At the PBEsol level, Al3Cu3AgPt5 in P2/m, no. 10 (-1% (100) biaxial strain) shows a d_max from Ag to its first coordination shell of 2.806 Å and a strain perpendicular to the (100) plane of 0.949 %.
According to PBE, YFe2NiGa6 in Pmmn has a maximum site-projected spin moment of 1.860 μB.
At the PET-OMat-S (machine-learned potential) level, Ti3Nb2N5 in I4/mmm, no. 139 (ε_[100] = +1%, uniaxial) shows an E_strain of 1.012 meV per atom and a uniaxial stress (tension positive) of 3.127 GPa.
According to PBE+D3(BJ), Cu3PAs in Pmm2, no. 25 has a volume per atom of 15.8 A^3/atom.
At the PET-MAD-S 1.6 (machine-learned potential) level, RuWO4 in P-42_1m, no. 113 (remark: without LO-TO splitting) shows an ω_max(Γ) of 794 cm-1.
At the PET-OMat-S (machine-learned potential) level, TiNbN2 in C2, no. 5 shows a softest optical mode frequency at q = 0 (negative if unstable) of -135.7 cm-1.
At the PET-OMat-S (machine-learned potential) level, NiCo3Si4 in R3, no. 146 shows a volume per atom of 11.0 A^3/atom.
At the PBE+D3 level, Ga8Te3Se3S2 in Pm, no. 6 ([100], [010] shear strain component = +4.5%) shows a computed smallest direct gap of 0.573 eV.
According to HSE06, a nanosheet of Hf2TiS6 has a computed E_gap of 1.35 eV.
According to PBE, FePtPdNi in Pmmm (at 16 GPa) has a lattice parameter a of 3.580 Å, a lattice parameter b of 3.761 Å, a lattice constant c of 3.782 Å, a ρ_calc of 13.57 g/cm³, a ⟨d_NN⟩ of 2.596 Å and a d_min(Ni–first shell) of 2.596 Å.
At the LDA level, Ge5Si3 in R3m (+1.5% biaxial strain in the (0001) plane) (remark: doubtful: the gap is so narrow that the bands may be inverted) shows an electron band mass of 0.35 m₀.
At the LDA level, Al4GaAs5 in Imm2, no. 44 shows a lattice parameter a of 3.991 Å, a lattice parameter b of 19.94 Å, a lattice constant c of 5.634 Å, a ρ_calc of 4.091 g/cm³, a ⟨d_NN⟩ of 2.440 Å and a d_min(Al–first shell) of 2.442 Å.
At the revTPSS level, a nanosheet of Ti2S3Se shows a computed smallest direct gap of 0.445 eV.
According to PBE, NiPt2Ge2 in Amm2, no. 38 (under an applied pressure of 2.5 GPa) has a volume per atom of 15.3 A^3/atom.
At the r2SCAN+rVV10 level, hexagonal WSi2 in P6_222, no. 180 (-1% (11-20) biaxial strain) (remark: doubtful: the gap is so narrow that the bands may be crossed or inverted) shows a computed smallest direct gap of 0.804 eV.
According to PBE+D3, 4H-SiC (-1.5% (0001) biaxial strain) has a hole eff. mass (directional harmonic avg.) of 0.753 m₀. In experiments on unstrained SiC (4H, P63mc), the hole mass is 1 m_e (density-of-states).
At the SevenNet-l3i5+D3(BJ) (machine-learned potential) level, LaOBiTe2 in P4/nmm, no. 129 shows a softest optical mode frequency at q = 0 (negative if unstable) of 16.97 cm-1.
According to LAK, MgH2 in Imma (started as C2/m) has a total energy with respect to the rutile-type structure of 96.76 meV per atom.
According to PBE, ZnCu7 in P2/m, no. 10 has a computed E_gap of 0.00 eV.
According to PET-OMat-S (machine-learned potential), Sc5VN6 in P-3m1 has a ΔE_f of -1.81 eV per atom.
According to PET-MAD-S 1.6 (machine-learned potential), AlCuAg2 in I-4m2, no. 119 has a softest optical mode frequency at q = 0 (negative if unstable) of 105.8 cm-1.
According to RPBE, LiNaSb2F12 in R-3m, no. 166 (-0.8% (10-10) biaxial strain) has an E_strain of 0.267 meV per atom and a mean in-plane stress σ_∥ (positive = tensile) of -0.269 GPa.
At the PBEsol level, CoSb2 in Pnnm, no. 58 shows a DOS near E_F (about ±0.2 eV) of 0.308 states/eV per atom.
According to PBE, PtNi4 in R-3m (+2% biaxial strain in the (0001) plane) has a strain perpendicular to the (0001) plane of -1.349 %.